Simulation summary

Within M06-SX, Cu₃In (Pm3̄m) is found to have a computed energy band gap of 0.00 eV.
Within DD-RSH-CAM, Na₂AcScSe₄ (P2/m) is found to have a computed energy band gap of 3.07 eV.
YZnIn₂ (P4/mmm) was studied in HSE, where its computed energy band gap equals 0.00 eV.
Within GGA-PBEsol, ordered Ge₀.₁₂₅Si₀.₈₇₅ (P3m1) (-1% (101̄0) biaxial strain) (remark: doubtful: the gap is so narrow that the bands may be crossed or inverted) is found to have a computed energy band gap of 0.07 eV.